- Aurivillius-phase Bi2W2O9 [Pbcn, No. 60], put: donor, on: anion, density: saturated, kelvin: 300, level: hse06-edges: py-sc-fermi, on r²SCAN's energies with HSE06's band edges log10 of the free electrons per cm³ at 300 K 5.9, log10 of the dissolved donor atoms per cm³ 20.6, Fermi level at 300 K, below the conduction-band bottom 0.86 eV
- PtTiS4 [P-3m1, No. 164], put: donor, on: anion, density: saturated, kelvin: 300, level: hse06-edges: py-sc-fermi, on r²SCAN+rVV10's energies with HSE06's band edges log10 of the free electrons per cm³ at 300 K 20.9, log10 of the dissolved donor atoms per cm³ 20.9, Fermi level at 300 K, below the conduction-band bottom -0.09 eV
- pyrochlore lutetium stannate, put: donor, on: anion, density: saturated, kelvin: 300, level: hse06-edges: py-sc-fermi, on r²SCAN's energies with HSE06's band edges log10 of the free electrons per cm³ at 300 K 6.5, log10 of the dissolved donor atoms per cm³ 17.3, Fermi level at 300 K, below the conduction-band bottom 0.72 eV